First-principles data

| compound | space group | case | method | remark | result |
|---|---|---|---|---|---|
| the transition state of the gas-phase insertion GeCl4 + SiCl2 → GeCl3SiCl3 | - | singlet path | ωB97X-D3(BJ) | - | Ge-Cl distance (breaking bond) 2.26 Å; Ge-Cl Mayer bond order (breaking bond) 0.73; Ge-Si distance (forming bond) 2.62 Å; Ge-Si Mayer bond order (forming bond) 0.55; Si-Cl distance (forming bond) 2.55 Å; Si-Cl Mayer bond order (forming bond) 0.47 |
| Cl_O defect in a-In-Ga-Zn-O with a cation ratio of In:Ga:Zn = 3:2:1 | - | O site, original bond lengths 1.84 Å (Ga), 2.08 Å (In), 2.11 Å (In), Fermi energy at the CBM, relative to ½Cl₂ and ½O₂ | DD-PBE0 | a learned potential made the glass; not checked against measurements; one site in one model | formation energy (charge +1) 2.19 eV |
| a-HfO₂ (6.7 OH/nm²) | - | reaction O-H* + Hf(MeCp)2Me2 → O-Hf(MeCp)2Me* + CH4 (Hf(MeCp)2Me2 = dimethylbis(methylcyclopentadienyl)hafnium), A = 1.19 nm², P = 10 Pa | transition-state theory on r2SCAN+rVV10 | this method missed its lab check on sticking probabilities; a higher saddle may lie on the way; an approximate top, which may be no true saddle; one patch of a glass that a learned potential made | log10 of the reverse rate constant in s⁻¹ (250 °C) -10.8; log10 of the reaction probability per collision (250 °C) -2.5 |
| amorphous Si₃N₄ with 4.3×10¹⁴ cm⁻² NH₂ and 4.3×10¹⁴ cm⁻² NH | - | reaction Mo(MeCp)(CO)2(NO) → Mo(MeCp)(CO)(NO)* + CO (Mo(MeCp)(CO)2(NO) = dicarbonyl(methylcyclopentadienyl)(nitrosyl)molybdenum) at a full inhibitor layer of acetylacetone (enol) (bound by Hacac + NH2* → C5H7O2* + NH3; 3.4 per nm²), less one molecule per cell,, 1.16 nm² surface unit cell | ωB97M-V//r2SCAN+rVV10 | not checked against measurements; an unconfirmed saddle; its edge-sharing tetrahedra may be unusually reactive; one patch of a glass that a learned potential made; the slab has a lower form | transition-state energy (relative to the separated reactants) 1.29 eV; activation barrier (from the adsorbed state) 2.22 eV; shift of the transition-state energy by the inhibitor (inhibited less uninhibited surface, each at its best site) 1.09 eV |
| ionizing collision of an electron with a free SiFBr₃ molecule producing SiBr₃ + F⁺ + 2e | - | - | CCSD(T)//ωB97X-D3(BJ) | not checked against measurements | thermochemical threshold energy at 0 K 23.78 eV |
| O⁻ formation from gaseous BiOF by electron-induced ion-pair dissociation, leaving BiF⁺ | - | - | B2GP-PLYP-D3(BJ)//ωB97X-D3(BJ) | not checked against measurements | thermochemical threshold energy at 0 K 10.69 eV |
| amorphous In-Ga-Zn oxide (In:Ga:Zn = 1:3:2) | - | O atom (of a hydroxyl; neighbours Ga at 2.05 Å (which has 5 O), Zn at 2.09 Å (4 O), Zn at 2.30 Å (5 O); H at 0.971 Å; 0.97 Å from the defect) at interstitial H (charge -1; as a hydroxyl; nearest metals Zn at 2.4 Å, Zn at 2.5 Å, Ga at 2.5 Å, Zn at 2.8 Å and In at 3.1 Å) | r2SCAN ΔSCF | a learned potential made the glass; metals trap two of the electrons, and in HSE06 such forms are almost never as stable as charge +1; includes a lasting rearrangement of the glass; without the cell's charged background, about 0.2 eV higher per unit of positive charge | core-level O 1s binding-energy shift (relative to its element's mean in the defect-free film) 1.03 eV |
| SiH₃ on Cl-precovered Rh(111) (7.0 Cl/nm²) | - | 1.01 nm² surface supercell | r2SCAN+rVV10//rev-vdW-DF2 | the same calculation in rev-vdW-DF2 missed its lab check on clean surfaces; an adsorbed state may be short-lived; the slab's lower magnetic state isn't used | formation energy (against SiH4(g) and H2(g)) -1.24 eV |
| In₂O₃ with an amorphous structure | - | O atom (bonded to 4 In; 3.05 Å from the defect) at an O vacancy holding two H (charge +2; as one H on metal and a hydroxyl; the missing O was bonded to 4 In; nearest metals In at 2.1 Å, In at 2.5 Å, In at 2.8 Å, In at 2.9 Å and In at 3.5 Å) | r²SCAN | not checked against measurements; a learned potential made the glass; without the cell's charged background, about 0.2 eV higher per unit of positive charge; with the core hole its sign may differ | initial-state O 1s binding-energy shift (relative to its element's mean in the defect-free film) 0.31 eV; initial-state O 1s binding-energy shift (relative to the same atom without the defect) 0.03 eV |
| V_O defect in the interface region of a-ZrO₂ on a-SiO₂ | - | 5.4 Å into the amorphous SiO2 from interface 1, total charge 0, reaction: Si-Si + H2 → Si-H + H-Si | HISS + transition-state theory with a kT/h prefactor | one path at one site in one model; may include a change elsewhere in the stack; not checked against measurements | log10 of the zero-point-corrected forward rate per second (at 125 °C) -20.2; log10 of the zero-point-corrected forward rate per second (at 400 °C) -6.4; log10 of the zero-point-corrected reverse rate per second (at 125 °C) -19.9; log10 of the zero-point-corrected reverse rate per second (at 400 °C) -6.2 |
| GaAs | F4̄3m, #216 | Si_As at the As core of the 30° Shockley partial dislocation, Burgers vector 1/6⟨112⟩, line along ⟨110⟩, glide plane (111), core structure: glide set, with its core atoms paired along the line, one defect per 16.0 Å of line | dielectric-dependent r2SCAN hybrid on r2SCAN geometries | the same calculation in r2SCAN missed its lab check in Si; includes the potential of a charged line, which depends on the cell | binding energy to the dislocation (positive if they attract, charge -1) 0.65 eV |
| Si₀.₅Ge₀.₅(100)-p(2×2) (clean, asymmetric-dimer model) | - | Al atom (in C2H6Al; bonded to 2 C, and to Ge and Si of the surface) of reacted AlMe3 (split into C2H6Al (on Ge and Si) and CH3 (on Si)), 0.82 nm⁻² coverage | r2SCAN+rVV10 | one random arrangement of the alloy; other products may be lower | shortest bond length Al-C 1.94 Å; longest bond length Al-C 2.28 Å; bond length Al-Ge (to the surface) 2.40 Å; bond length Al-Si (to the surface) 2.55 Å; height above the adsorbate-free surface's top heavy atom 0.6 Å |